First-principles data

## antimony pentoxide (C2/c, no. 15)
diffusion Monte Carlo on cohesion (with LDA's fixed nodes) results
cohesive energy by diffusion Monte Carlo: 4.32 eV per atom
experiment: cohesive energy 4.2 eV per atom